First-principles data

When Ge6SnTe8 (R-3, no. 148) is calculated with DFT-HSE06, the calculated direct band gap is 0.495 eV.

When WC-type ZrTe ([1-100] axis strained uniaxially by +3%) is calculated with DFT-r2SCAN, the calculated VBM–CBM gap is 0.00 eV.